First-principles data

When a surface Ir atom (bonded to 9 Ir, and to C of the adsorbate; 0.1 Å above the adsorbate-free surface's top heavy atom; one of 2 alike) beside intact adsorbed RuCp2 on bare Ir(111) (coverage 0.98 per nm²) is calculated with r2SCAN+rVV10 (remark: partly dissociated, with a bond stretched by over 18%; at best metastable, as a reacted form is lower), the shortest bond length Ir-Ir is 2.67 Å, the longest bond length Ir-Ir is 2.81 Å and the bond length Ir-C (to the adsorbate) is 2.10 Å.